Simulation summary

compound  symmetry  case  method  theoretical VBM–CBM gap [eV]  measured
β-Sn  I41/amd  at 3 GPa  DFT-LDA  0.0  Sn (I41/amd) at ambient pressure: band gap = 0 eV (a metal, no gap)